DFT results

We ran r²SCAN+rVV10 on cubic K3SbS3 (No. 198) and found that its theoretical density is 2.69 g/cm^3, its formation energy with respect to competing phases is -107 meV/atom and its atomization energy per atom is 3.29 eV per atom.